At the PBEsol level, half-Heusler LiMgBi (F-43m, No. 216) shows a volume per atom of 25.6 A^3/atom.

At the MACE-MPA-0 (machine-learned potential) level, Sc4TaP3N2 (Imm2, No. 44) shows a formation energy from the elements of -1.30 eV per atom.

At the HSE06 level, aluminum vanadium oxide (AlVO4) (C2/m, No. 12) shows a calculated lowest direct bandgap of 3.832 eV.

According to HSE06, a F-on-O substitution (site 7 of 7) in CaMnP2O7 (P-1, No. 2) (substitution level 1/28) has a calculated max. energy gap near EF of 3.076 eV, a calculated highest occupied to lowest unoccupied eigenvalue gap of 1.497 eV, a net spin magnetisation per cell of 19 μB and a highest spin moment of any atom of 4.492 μB.

At the HSE12s level, the (001) facet of AlSiP3 (Pnma, No. 62) (12.1 Å thin film) shows a calculated bandgap of 0.95 eV.

At the r2SCAN level, intermetallic Zr8Pt2InGa5 (I4/mmm, No. 139) shows a formation energy from the elements of -0.67 eV per atom.

According to HSE06, a Re-on-Ga substitution in alpha-Ga2O3 (R-3c, No. 167) (substitution level 1/16) has a calculated highest occupied to lowest unoccupied eigenvalue gap of 0.364 eV and a net spin magnetisation per cell of 2.001 μB.

At the r²SCAN+rVV10 level, the (001) surface of gamma-MnO2 (C2/m) (19.6 Å film) (remark: not the ground state) shows a net magnetization of 1.00 μB/atom.

At the vdW-DF2 level, a S-on-N substitution (site 3 of 7) in scandium gallium aluminum nitride (ScGa3Al3N7) (Cm, No. 8) (substitution level 1/21) (remark: doubtful: it includes the strain energy of another functional's geometry) shows a substitution energy E_sub of 2.23 eV.

At the r2SCAN level, the (100) facet of Sc5As4S (I4/m, No. 87) (8.5 Å thin film) shows an electronic DOS in a window of about ±0.2 eV centered on the Fermi energy of 0.296 states/eV per atom.

At the HSE06 level, Zr5Sb3 (P63/mcm) shows an electronic DOS in a window of about ±0.4 eV centered on the Fermi energy of 0.695 states/eV per atom.

According to mBEEF, Tl4C2SeS5 (C2, No. 5) (remark: doubtful: it includes the strain energy of another functional's geometry) has a ΔE_mix vs. C2/c Tl2CS3 and C2/c Tl2CSe3 of -2.906 meV per atom.

According to LDA, neutral Zr on the Au site in intermetallic Zr4AuGa (P4/mcc, No. 124) (24-atom cell, μi = μi(pure element)) (remark: doubtful: it includes the strain energy of another functional's geometry) has a defect formation energy of 1.27 eV.

At the r²SCAN+rVV10 level, a neutral Ga-site vacancy (next to 2 As and 2 Sb) in Ga6PAs2Sb3 (Cm, No. 8) (36-atom supercell) (remark: doubtful) shows a net spin magnetisation per cell of 0.000 μB and a highest spin moment of any atom of 0.000 μB.

At the HSE06 level, the (010) facet of intermetallic W3Mo2Ni (Amm2, No. 38) (8.1 Å thin film) (remark: doubtful: it includes the strain energy of another functional's geometry) shows a surface energy per unit area of 3.45 J m-2.

At the r²SCAN+rVV10 level, the (100) facet of intermetallic Ti6CoCu (I4/mmm, No. 139) (8.4 Å thin film) shows a surface energy per unit area of 2.14 J m-2.

According to PBEsol, a F-on-B substitution in AlB2-type YB2 (substitution level 1/36) has a substitution energy E_sub of -1.10 eV.

According to r²SCAN+D3(BJ), a freestanding sheet of GdSI (Pmmn, No. 59) (layer number N = 1) has a net magnetization of 2.33 μB/atom.

According to r2SCAN, a neutral Bi-site vacancy in KP2BiS6 (P2_1, No. 4) (40-atom cell, μi = μi(pure element)) has a defect formation energy of 3.83 eV.

At the HSE12s+SOC level, the (11-20) facet of rubidium sodium mercury bromide (RbNaHg2Br6) (R-3, No. 148) (3.6 Å thin film) (remark: doubtful: the cells may differ in a second way, such as a distortion that only some of them made, so their differences needn't come from the stated change) shows an IP of 7.20 eV.

At the HISS level, the (10-10) facet of barium magnesium iron hydride (BaMg2FeH8) (P-3m1, No. 164) (11.7 Å thin film) shows an IP of 5.84 eV.

According to SevenNet-l3i5 (machine-learned potential), a neutral Mg-on-Zn antisite (site 1 of 2) in MgCdZnO3 (P2/m) (24-atom cell, from the pure elements) has a defect formation energy of -2.69 eV.

At the r2SCAN level, neutral vanadium on the Al site in intermetallic VCuAl (I4mm, No. 107) (27-atom supercell) shows an electronic DOS in a window of about ±0.4 eV centered on the Fermi energy of 0.597 states/eV per atom.

According to CAM-B3LYP, Mg5S3Te2 (Immm, No. 71) has a calculated bandgap of 3.78 eV.